First-principles data

Within optB88-vdW, Pd3Au2In2Sn [R3m, No. 160] is found to have a density of electronic states g(E) within roughly 0.2 eV on either side of the Fermi level of 0.357 states/eV per atom.